the reactant complex of the gas-phase protolysis Pt(CH3)(cod)F + HF → Pt(cod)F2 + CH4 (singlet; cod: 1,5-cyclooctadiene) was studied in ωB97X-D3(BJ), where its S − ΣS(free reactants) at 298 K, 1 bar equals -130.5 J/(mol K), its F–H bond length (additional bond between the reactants) equals 1.48 Å, its Mayer bond order of the extra fluorine–hydrogen bond connecting the two reactant fragments equals 0.16 and its net Hirshfeld charge on the first reactant moiety equals 0.16 e.
the product complex of the gas-phase protolysis Ru(Me-amd)2(CO)2 + CH3CH(CH3)OH → Ru(CH3CH(CH3)O)(Me-amd)(CO)2 + HMe-amd (singlet; HMe-amd: N,N'-dimethylacetamidine, Me-amd: N,N'-dimethylacetamidinate) was studied in ωB97X-D3(BJ), where its S − ΣS(free reactants) at 298 K, 1 bar equals -219.0 J/(mol K) and its net Hirshfeld charge on the first reactant moiety equals 0.21 e.
the reactant complex of the gas-phase oxidative addition Ir(EtCp) + HBr → IrH(EtCp)Br (triplet) was studied in ωB97X-D3(BJ), where its S − ΣS(free reactants) at 298 K, 1 bar equals -137.6 J/(mol K), its net Hirshfeld charge on the first reactant moiety equals -0.20 e and its summed atomic spin populations Σρ_spin of the reactant 1 fragment equals 1.91.
Within ωB97X-D3(BJ), the pre-reaction complex of the gas-phase ligand exchange SnH2(CH3)2 + BH3 → SnH3(CH3) + BH2CH3 (singlet) is found to have a S − ΣS(free reactants) at 298 K, 1 bar of -123.8 J/(mol K), a Sn–B bond length (additional bond between the reactants) of 2.45 Å, a Mayer bond order of the extra tin–boron bond connecting the two reactant fragments of 0.33, a H–B bond length (additional bond between the reactants) of 1.23 Å, a Mayer bond order of the extra hydrogen–boron bond connecting the two reactant fragments of 0.78 and a net Hirshfeld charge on the first reactant moiety of 0.27 e.